Calculated properties

formula, symmetry, method, result
TaNb4VN6, P-6, MACE-MPA-0 (machine-learned potential), shear modulus (Hill average) 82.99 GPa; Young's modulus (Hill average) 225.5 GPa; elastic constant C11 381.6 GPa; elastic constant C12 237.7 GPa; elastic constant C13 173.4 GPa; elastic constant C33 462.4 GPa
ordered Zr0.5Ti0.5Si, Pmn21, PET-OMAD-S (machine-learned potential), shear modulus (Hill average) 93.03 GPa; Young's modulus (Hill average) 228.9 GPa; Poisson's ratio (Hill average) 0.230; longitudinal speed of sound in a polycrystal 7.219 km/s; transverse speed of sound in a polycrystal 4.272 km/s; elastic Debye temperature 560.3 K
Ba2ScTaO6, Amm2, PBE, shear modulus (Hill average) 73.16 GPa; Young's modulus (Hill average) 181.9 GPa
Fe2Co3PtNi2, Fmm2, PET-OMat-S (machine-learned potential), shear modulus (Hill average) 79.41 GPa; Young's modulus (Hill average) 195.6 GPa; highest zone-centre vibration of the computed cell 275.1 cm⁻¹; energy of mixing from FePt2Ni and FeCo2Ni in the Pmm2 structure -6.045 meV/atom